First-principles data

compound	case	functional	remark	Maxwellian electron-impact ionization rate coefficient at Te = 2 eV [m³/s]	Maxwellian electron-impact ionization rate coefficient at Te = 3 eV [m³/s]	Maxwellian electron-impact ionization rate coefficient at Te = 5 eV [m³/s]	Maxwellian electron-impact ionization rate coefficient at Te = 10 eV [m³/s]
gaseous TaH2F	name: fluorodihydridotantalum	binary-encounter-Bethe (BEB) theory on G0W0 levels//ωB97X-D3(BJ)	not checked against measurements	4.8e-16	2.9e-15	1.5e-14	6.4e-14
gaseous Ir(OH)	name: hydroxoiridium	binary-encounter-Bethe (BEB) theory on G0W0 levels//ωB97X-D3(BJ)	not checked against measurements	6.1e-16	3.8e-15	2e-14	8.2e-14